Calculated properties

compound  space group  system  theory  remark  defect formation energy [eV]
ordered WS1.5Se0.5  P3m1  neutral oxygen interstitial, relative to the pure elements, supercell of 36 atoms  PBE+D3(BJ)  -  0.89
W2Mo2S5Se3  P3m1  neutral W vacancy (next to 6 S), 36-atom cell, from the pure elements  r²SCAN+rVV10  doubtful: it includes the strain energy of another functional's geometry  5.81
cristobalite-type boron arsenate  -  neutral vacant oxygen site, relative to the pure elements, supercell of 30 atoms  r²SCAN  -  2.58
ReRu3  P63/mmc  neutral Ru vacancy, 24-atom cell, Re-rich  GGA-PBEsol  -  3.21
ordered Ge0.75Si0.25  P3m1  neutral germanium self-interstitial, supercell of 32 atoms, under germanium-rich conditions  PET-MAD-S 1.6 (machine-learned potential)  doubtful: the cell, or its vacuum, may be too small for this result  3.82
Ta2O5 (tantalum(V) oxide)  Cmmm  neutral hydrogen interstitial, supercell of 28 atoms, under tantalum-rich conditions  GGA-PBE  doubtful: it includes the strain energy of another functional's geometry  0.41
Rb2PbCl6 (rubidium hexachloroplumbate(IV))  Fm-3m  neutral vacant rubidium site, relative to the pure elements, supercell of 36 atoms  LDA  doubtful: it includes the strain energy of another functional's geometry  5.63
Ga6Al2P7As  P3m1  neutral vacant aluminum site (next to 4 P), relative to the pure elements, supercell of 48 atoms  GGA-PBEsol  -  4.79
NbP (niobium monophosphide)  I41md  neutral phosphorus antisite on the niobium site, supercell of 36 atoms, under niobium-rich conditions  rSCAN  doubtful: it includes the strain energy of another functional's geometry  6.70
MoSeTe  P-6m2  neutral selenium antisite on the tellurium site, -0.75% biaxial (0001) strain, 24-atom supercell, elemental reference states  LDA  -  -0.86
Ga2NAs  P3m1  neutral gallium antisite on the arsenic site, relative to the pure elements, supercell of 36 atoms  r²SCAN  doubtful: it includes the strain energy of another functional's geometry  1.01
ordered AlP0.75As0.25  Pm  neutral aluminum antisite on the phosphorus site (site 1 of 3), relative to the pure elements, supercell of 32 atoms  MACE-MPA-0 (machine-learned potential)  -  3.04